First-principles data

Compound & System & Theory & Remark & Energy relative to AbBcBbA BaAcAaB stacking [meV per unit cell] \\
\hline
a bilayer of WSiGeN4 (N-Si-N-W-N-Ge-N from the bottom) on MoSi2N4 in AbBcBbA CbBaBbC stacking & sites lettered from the bottom, anions in capitals, strained to a common lattice & HSE06-D3(BJ) on r2SCAN+rVV10 geometries & not checked against measurements; sensitive to the layer spacing, which this method didn't relax & 66.09 \\